First-principles data

Formula; Space group; Method; Remark; ΔE_mix vs. I4/mmm FrTl₂Cl₃ and I4/mmm FrIn₂Cl₃ [meV atom⁻¹]
InTlFrCl₃; Cmmm; r2SCAN+SOC; doubtful: the cell and its end members may not have kept one structure; 0.289
InTl₃Fr₂Cl₆; Amm2; r2SCAN; doubtful: the cell and its end members may not have kept one structure; -5.487